Compound  Symmetry  Case  Theory  Computed band gap [eV]
Ni3Ge  I4/mmm  (100) slab, 9.0 Å film  HISS  0.00